At the r²SCAN+rVV10 level, C31H26N2O4S2 (P1, no. 1) shows a nearest neighbours (C–H) of 1.08 Å, a nearest neighbours (C–O) of 1.21 Å, a nearest neighbours (C–C) of 1.35 Å, a nearest neighbours (C–N) of 1.39 Å and a nearest neighbours (C–S) of 1.74 Å.
According to r²SCAN+rVV10, K2Ag2SnSe4 (P2/c) has a nearest neighbours (Sn–Se) of 2.54 Å, a nearest neighbours (Ag–Se) of 2.62 Å and a nearest neighbours (K–Se) of 3.32 Å.
At the r2SCAN level, Pt8Co (I4/mmm, no. 139) shows a nearest neighbours (Pt–Pt) of 2.70 Å and a nearest neighbours (Co–Pt) of 2.73 Å.
At the r2SCAN level, Sc4CO2N (I4/mmm, no. 139) shows a nearest neighbours (Sc–C) of 2.24 Å, a nearest neighbours (Sc–N) of 2.24 Å and a nearest neighbours (Sc–O) of 2.24 Å.
According to r2SCAN, Pt7PdSi2 (I4/mmm, no. 139) has a nearest neighbours (Pt–Si) of 2.42 Å and a nearest neighbours (Pd–Pt) of 2.79 Å.
At the r2SCAN level, Cu2Ra2O3 (C2/m, no. 12) shows a nearest neighbours (Cu–O) of 1.76 Å and a nearest neighbours (Ra–O) of 2.63 Å.
According to r²SCAN+rVV10, C10H8Cl2N2OSV (P-1, no. 2) has a nearest neighbours (H–C) of 1.08 Å, a nearest neighbours (N–C) of 1.34 Å, a nearest neighbours (V–O) of 1.58 Å, a nearest neighbours (C–S) of 1.78 Å and a nearest neighbours (V–Cl) of 2.31 Å.
According to r²SCAN+U, FeAgLaCaO6 (P1, no. 1) has a nearest neighbours (Fe–O) of 1.82 Å, a nearest neighbours (Ag–O) of 2.01 Å, a nearest neighbours (Ca–O) of 2.31 Å and a nearest neighbours (La–O) of 2.39 Å.
At the r2SCAN level, Sn12Pt4Ba (Im-3, no. 204) shows a nearest neighbours (Pt–Sn) of 2.69 Å and a nearest neighbours (Ba–Sn) of 3.63 Å.
At the r2SCAN level, Ag4Sr4Ba3 (Immm, no. 71) shows a nearest neighbours (Sr–Ag) of 3.33 Å and a nearest neighbours (Ba–Ag) of 3.57 Å.
At the r2SCAN level, Ag2TeS3 (C2/c) shows a nearest neighbours (Te–S) of 2.42 Å and a nearest neighbours (Ag–S) of 2.75 Å.
According to r2SCAN, Pt3Mg2Sr (P6/mmm, no. 191) has a nearest neighbours (Mg–Pt) of 2.64 Å and a nearest neighbours (Sr–Mg) of 3.30 Å.
At the r2SCAN level, Sc5Bi3 (P63/mcm) shows a nearest neighbours (Sc–Bi) of 2.92 Å and a nearest neighbours (Sc–Sc) of 3.01 Å.
According to r²SCAN+rVV10, CaTeS2Br (P21/m, no. 11) has a nearest neighbours (Te–S) of 2.42 Å, a nearest neighbours (Ca–S) of 2.80 Å and a nearest neighbours (Ca–Br) of 2.88 Å.
According to r2SCAN, Hf3La4O12 (P-1, no. 2) has a nearest neighbours (Hf–O) of 2.07 Å and a nearest neighbours (La–O) of 2.30 Å.
At the r2SCAN level, HfLaO2N (I212121, no. 24) shows a nearest neighbours (Hf–N) of 2.07 Å, a nearest neighbours (Hf–O) of 2.12 Å and a nearest neighbours (La–O) of 2.44 Å.
At the r2SCAN level, CrCu4Te4 (I-42m, no. 121) shows a nearest neighbours (Cu–Te) of 2.54 Å and a nearest neighbours (Cr–Te) of 2.67 Å.
At the r2SCAN level, RuCa2LiO6 (P21/c, no. 14) shows a nearest neighbours (Ru–O) of 1.88 Å, a nearest neighbours (Li–O) of 2.02 Å and a nearest neighbours (Ca–O) of 2.32 Å.
At the r2SCAN level, Ga13Ag2 (R-3m, no. 166) shows a nearest neighbours (Ga–Ga) of 2.52 Å and a nearest neighbours (Ag–Ga) of 2.78 Å.
According to r2SCAN, Nb3Ta (Fm-3m, no. 225) has a nearest neighbours (Nb–Nb) of 2.86 Å and a nearest neighbours (Ta–Nb) of 2.86 Å.
According to r²SCAN+rVV10, RbPH2Cl8 (P-1, no. 2) has a nearest neighbours (H–Cl) of 1.30 Å, a nearest neighbours (P–Cl) of 2.14 Å and a nearest neighbours (Rb–Cl) of 3.42 Å.
At the r²SCAN+rVV10 level, Rb6OI2Cl2 (C2/m) shows a nearest neighbours (Rb–O) of 2.74 Å, a nearest neighbours (Rb–Cl) of 3.24 Å and a nearest neighbours (Rb–I) of 3.62 Å.
According to r²SCAN+rVV10, C9H21P (P-1) has a nearest neighbours (C–H) of 1.09 Å and a nearest neighbours (C–P) of 1.85 Å.
At the r2SCAN level, Ca3Mn2Cu2As4 (P-3m1) shows a nearest neighbours (Cu–As) of 2.41 Å, a nearest neighbours (Mn–As) of 2.52 Å and a nearest neighbours (Ca–As) of 3.02 Å.